Computed values

When orthorhombic K₂PdSe₂ [Cmc2₁, No. 36] is calculated with revTPSS (remark: doubtful: it includes the strain energy of another functional's geometry), the formation energy per atom is -0.9 eV atom⁻¹.